First-principles data

[GGA-PBE] SnSi2Ge3 [#8], ordered variant in Cm: E − E(Imm2 ordering) = 14.54 meV/atom
[DFT-LDA] NbTa3N4 [#15] (remark: doubtful: it includes the strain energy of another functional's geometry): E − E(Imm2 ordering) = -0.752 meV/atom
[GGA-PBEsol] Pb3S2Se [#63] (remark: doubtful: it includes the strain energy of another functional's geometry): E − E(Imm2 ordering) = -1.728 meV/atom
[PET-MAD-S 1.6 (machine-learned potential)] SnGe2C3 [#9], ordered variant in Cc: E − E(Imm2 ordering) = -0.806 meV/atom
[r²SCAN] GaIn2N3 [#9] (remark: doubtful: it includes the strain energy of another functional's geometry): E − E(Imm2 ordering) = -5.903 meV/atom
[GGA-PBEsol] BaSrZr2O6 [P4/mmm], P4/mmm order with 67% unlike pairs (remark: doubtful: it includes the strain energy of another functional's geometry): E − E(Imm2 ordering) = 16.94 meV/atom
[GGA-PBEsol] Ga2AlAs3 [Cm] (remark: doubtful: it includes the strain energy of another functional's geometry): E − E(Imm2 ordering) = -0.387 meV/atom
[SCAN] SbNbCl4I4 [Pmmm] (remark: doubtful: it includes the strain energy of another functional's geometry): E − E(Imm2 ordering) = 48.47 meV/atom
[DFT-LDA] Zn5S2SeTe2 [#22]: E − E(Imm2 ordering) = 3.342 meV/atom
[GGA-PBE] Ga3AsSb2 [#9], ordered variant in P1 (remark: doubtful: it includes the strain energy of another functional's geometry): E − E(Imm2 ordering) = -1.310 meV/atom
[HSE] Al2YLuO6 [#51], 33% unlike-species pairs, Pmma ordering (remark: doubtful: it includes the strain energy of another functional's geometry): E − E(Imm2 ordering) = 0.699 meV/atom
[TPSS] Al2LuLaO6 [#51], 33% unlike-species pairs, Pmma ordering (remark: doubtful: it includes the strain energy of another functional's geometry): E − E(Imm2 ordering) = 4.413 meV/atom
[GGA-PBE] SnTiPbBaO6 [#40]: E − E(Imm2 ordering) = 0.510 meV/atom
[GFN1-xTB (tight binding)] Al3P2As [#9]: E − E(Imm2 ordering) = 0.288 meV/atom
[SCAN] copper germanium selenide (Cu2GeSe3) [#8] (remark: doubtful: it includes the strain energy of another functional's geometry): E − E(Imm2 ordering) = 61.43 meV/atom
[MACE-MPA-0 (machine-learned potential)] Ga2AlN3 [Cm]: E − E(Imm2 ordering) = 2.177 meV/atom
[GFN1-xTB (tight binding)] AlGa2P3 [#9]: E − E(Imm2 ordering) = -0.120 meV/atom
[DFT-LDA] MgZn2S3 [Cc]: E − E(Imm2 ordering) = -0.398 meV/atom
[SCAN] Al3PAs2 [#8] (remark: doubtful: it includes the strain energy of another functional's geometry): E − E(Imm2 ordering) = 2.112 meV/atom
[DFT-LDA] NaLaZr2O6 [Pmma], Pmma order with 33% unlike pairs (remark: doubtful: it includes the strain energy of another functional's geometry): E − E(Imm2 ordering) = -27.75 meV/atom
[PBE+D3] Sr6SiGeO2 [Pmma], Pmma order with 33% unlike pairs (remark: doubtful: it includes the strain energy of another functional's geometry): E − E(Imm2 ordering) = 0.559 meV/atom
[PBE0] AlGa2Sb3 [#8] (remark: doubtful: it includes the strain energy of another functional's geometry): E − E(Imm2 ordering) = -0.024 meV/atom
[HSE] Hg3S2Se [Cm] (remark: doubtful: it includes the strain energy of another functional's geometry): E − E(Imm2 ordering) = 1.786 meV/atom
[PBEsol0] GaInScN3 [#15] (remark: doubtful: it includes the strain energy of another functional's geometry): E − E(Imm2 ordering) = -1.193 meV/atom
[MACE-MPA-0 (machine-learned potential)] Pb2SrBaO6 [#51], 33% unlike-species pairs, Pmma ordering: E − E(Imm2 ordering) = 2.921 meV/atom
[GGA-PBE] In3AsSb2 [Cm], P1 order with 50% unlike pairs: E − E(Imm2 ordering) = 4.554 meV/atom
[GGA-PBE] AlInScN3 [#12]: E − E(Imm2 ordering) = -9.662 meV/atom
[GGA-PBEsol] GeSc2Se2Te2 [#1]: E − E(Imm2 ordering) = 30.70 meV/atom
[DFT-LDA] MoTaHfC3 [#12] (remark: doubtful: it includes the strain energy of another functional's geometry): E − E(Imm2 ordering) = -5.560 meV/atom
[PET-OMat-S (machine-learned potential)] HfNb3N4 [Pmm2]: E − E(Imm2 ordering) = 0.603 meV/atom
[LAK] Sn2SiGeO8 [#59] (remark: doubtful: it includes the strain energy of another functional's geometry): E − E(Imm2 ordering) = -2.115 meV/atom
[PBE+D3] ZnCd2Te3 [#8], ordered variant in Cm (remark: doubtful: it includes the strain energy of another functional's geometry): E − E(Imm2 ordering) = 4.753 meV/atom